DFT results

When the band of the O-C stretch of CH3 bonded to O (2 modes per cell) at the reacting site after the step O-H* + Si(nPr)(OMe)3 → O-Si(nPr)(OMe)2* + MeOH on α-cristobalite SiO2(101) surface with 4.9 single silanol groups per nm² (1.6 nm² supercell) is calculated with DFT-PBEsol (remark: such values missed their lab check in r2SCAN+rVV10; the product may have lower forms), the intensity-weighted ⟨ν̃_harm⟩ is 1080 1/cm.